First-principles data

Compound & Case & Method & Remark & Bader charge of the reacting Ta atom at the transition state [e] & Bader charge of the reacting N atom at the transition state [e] & Bader charge of the reacting O atom at the transition state [e] & Bader charge of the reacting H atom at the transition state [e] \\
\hline
amorphous InGaZnO4 with 6.9 OH per nm² & reaction O-Ta(NtBu)(NEt2)2* + H2O → O-Ta(NtBu)(NEt2)(OH)* + HNEt2 (co-reactant's ligand exchange; following O-H* + Ta(NtBu)(NEt2)3 → O-Ta(NtBu)(NEt2)2* + HNEt2; the grafted Ta is bonded to two O of the surface), 1.16 nm² cell & r²SCAN+rVV10 & one patch of a glass that a learned potential made; the reference surface relaxed to a lower form & 2.71 & -1.23 & -1.22 & 0.55 \\